Formula & Space group & Method & Enthalpy of formation [eV atom⁻¹] \\
\hline
trigonal Ba6RhAgAu & P-31c & DFT-r2SCAN & -0.33 \\
tetragonal La2Pd4Ga3Sb & P-4m2 & DFT-r2SCAN & -0.88 \\
orthorhombic TiPd3Al & Cmcm & DFT-r2SCAN & -0.76 \\
monoclinic Sr2MgPt2In3 & Cm & DFT-r2SCAN & -0.78 \\